Formula & Symmetry & System & Theory & Remark & Result \\
\hline
RuCo4Cu9 & P-6m2 & - & LDA & - & density of electronic states g(E) within roughly 0.4 eV on either side of the Fermi level 0.867 states/eV per atom; spin polarisation of the electronic states near the Fermi level -46.19 %; maximum site-projected spin moment 1.409 μ_B \\
BaIn2Po4 & No. 97 & - & r²SCAN & - & m_e* 0.21 m₀ \\
Ga3NP2 & Imm2 & (010) surface, 21.9 Å film & HSE06 & - & surface energy σ 0.84 J/m^2 \\
Ba2ZnReO6 & Fm-3m & Pb substituting for Ba, 1 in 8 & r²SCAN & - & substitution energy 4.65 eV \\
ordered Sn0.25Si0.75STe & No. 1 & - & r2SCAN+D3(BJ) & - & m_e* 1.01 m₀ \\
Ga5Al2As6Sb & No. 8 & neutral Ga on the Al site (GaAl) (next to 4 As), pure-element reservoirs, 42-atom supercell & r2SCAN+D3(BJ)-ATM+SOC & doubtful: it includes the strain energy of another functional's geometry & defect formation energy 0.33 eV \\
CaGaBSnO6 & R3 & - & r²SCAN & - & enthalpy of formation -2.31 eV per atom \\
ThCd2 & No. 191 & (10-11) facet, 10.6 Å thick layer & mBEEF & - & workfunction 3.71 eV \\
CoNi2Al2 & - & (10-11) film, roughly 9 angstroms thick, using the ordered phase's crystallographic axes & r²SCAN & doubtful & spin polarisation of the electronic states near the Fermi level -35.20 % \\
β-PtO2 & Pnnm & (100) surface, 8.9 Å film & PBEsol & - & surface energy σ 1.72 J/m^2 \\
InSiTe3 & - & substitutional Al impurity at the Si site (AlSi) in a sheet, 1 out of 6 & PBEsol & doubtful & workfunction 5.30 eV \\
Y2SiSe & No. 166 & (11-20) facet, 12.1 Å thick layer & HSE06 & - & density of electronic states g(E) within roughly 0.2 eV on either side of the Fermi level 0.198 states/eV per atom \\
YPt2Ge & P63/mmc & (11-20) surface, 10.8 Å film & r2SCAN+SOC & doubtful: it includes the strain energy of another functional's geometry & surface energy σ 1.38 J/m^2 \\
Y3PSe2 & No. 164 & (11-20) facet, 8.0 Å thick layer & r²SCAN & - & density of electronic states g(E) within roughly 0.2 eV on either side of the Fermi level 0.546 states/eV per atom \\
Ca2MoN3 & No. 2 & (001) facet, 11.8 Å thick layer & HSE06 & - & electron affinity (EA) 2.47 eV \\
Au6Zn8Sn & No. 148 & neutral Zn vacancy (VZn) (11-fold site), pure-element reservoirs, 30-atom supercell & r²SCAN & - & defect formation energy 0.89 eV \\
BaCu2P4 & No. 70 & - & r²SCAN & - & theoretical band gap 0.00 eV \\
ordered Sc2AgZn0.25Cd0.75 & No. 42 & - & PBEsol & - & V/N 19.9 A^3/atom \\
indium titanate (In2TiO5) & No. 63 & neutral O vacancy (VO) (4-fold site), pure-element reservoirs, 32-atom supercell & LDA & doubtful: it includes the strain energy of another functional's geometry & defect formation energy 4.31 eV \\
MgVI4 & - & sheet & HSE06 & - & ionization energy 6.39 eV \\
Ta5Rh & No. 123 & substitutional Nb impurity at the Ta site (NbTa) (site 2 of 3), 1 out of 20 & PBEsol & - & density of electronic states g(E) within roughly 0.4 eV on either side of the Fermi level 0.820 states/eV per atom \\
BaAg3Sb2 & No. 12 & - & MACE-MPA-0 (machine-learned potential) & - & enthalpy of formation -0.40 eV per atom \\
BaOsF6 & R-3 & (11-20) surface, 3.7 Å film & HISS & - & ionization energy 7.37 eV \\
MgScAu2 & No. 225 & - & HSE06 & - & density of electronic states g(E) within roughly 0.4 eV on either side of the Fermi level 0.431 states/eV per atom \\